{"formula": "Ce-doped α-Ga₂O₃ (R-3c) with 3.12% of the Ga sites substituted (1.3×10²¹ cm⁻³)", "case": "periodic array of neutral dopants, at the undoped r2SCAN lattice, no spin-orbit coupling", "xc": "DFT (r2SCAN)", "remark": "not checked against measurements; dopant states pin the Fermi level, so the carrier count is an estimate; the valence band edge is ill-defined", "mean energy of the third-lowest majority-spin Ce f level in the conduction band (above the valence band edge) [eV]": 5.89, "bottom of the third-lowest majority-spin Ce f level in the conduction band (above the valence band edge) [eV]": 5.84, "top of the third-lowest majority-spin Ce f level in the conduction band (above the valence band edge) [eV]": 5.97, "filling of the third-lowest majority-spin Ce f level in the conduction band [%]": 0.0, "share on Ce of the third-lowest majority-spin Ce f level in the conduction band [%]": 89}